* InSb<sub>4</sub>Te<sub>7</sub> [P-3m1], (0001) surface: r²SCAN+rVV10 surface energy 0.17 J m-2
* P<sub>4</sub>Se<sub>4</sub> [P2<sub>1</sub>/c]: r²SCAN+rVV10 bulk modulus K 13 GPa
* MgCoSi<sub>2</sub> [Cmcm]: DFT (r2SCAN) shear modulus 72 GPa, elastic modulus 179 GPa
* TiIrSi [Pnma], dilute Sc impurity: DFT (r2SCAN) scandium heat of solution -2.08 eV, dissolution energy of scandium at saturation 0.16 eV, misfit volume of Sc 3.9 Å³
* Ta4ZnB [P4/mcc]: DFT-PBEsol atomic volume 14.8 Å³ per atom
* Sc3ZrO [P4/mmm], (100) surface: r²SCAN+rVV10 surface energy 1.35 J m-2
* Ga<sub>3</sub>O<sub>3</sub>N [R-3m]: hybrid DFT (HSE06) calculated band gap 3.43 eV
* CaCo<sub>2</sub>Si<sub>2</sub> [I4/mmm]: r²SCAN+rVV10 bulk modulus K 124 GPa